Simulation summary

When oxygen interstitial close to the amorphous Al2O3/amorphous In3GaZn2O8 interface (a-In3GaZn2O8, distance to interface 1: 2.8 Å, bonded neighbors at q = +2: 1 In, 1 O, 1 Zn, at q = -2: 1 Al, 2 In, 1 Zn) is calculated with DFT-HSE06 (remark: one site in one model; the glass itself may hold the carrier; not converged with the cell's size; this method missed its lab check), the E_t − E_v (+2/+1), a-In3GaZn2O8 is 0.03 eV, the trap level (+2/+1) below E_C of a-In3GaZn2O8 is 2.23 eV, the E_t − E_v (+2/+1), a-Al2O3 is -0.13 eV, the trap level (+2/+1) below E_C of a-Al2O3 is 5.56 eV, the E_t − E_v (+1/0), a-In3GaZn2O8 is 1.35 eV and the trap level (+1/0) below E_C of a-In3GaZn2O8 is 0.92 eV. We ran HISS on C replacing O, plus added H, near the interface of an amorphous HfO2 layer on amorphous In3GaZn2O8 (at a depth of 2.5 Å in amorphous In3GaZn2O8 from interface 1) (remark: one site in one model; one charge is only metastable; the glass itself may hold the carrier; the passivant doesn't stay bonded at the defect; includes a wider rearrangement of the stack; its depth differs with its charge; the same calculation in HSE06 missed its lab check) and found that its E_t − E_v (+5/+4), a-In3GaZn2O8 is 3.21 eV, its E_t − E_v (+3/+2), a-In3GaZn2O8 is 3.91 eV and its E_t − E_v (+3/-1), a-In3GaZn2O8 is 3.20 eV.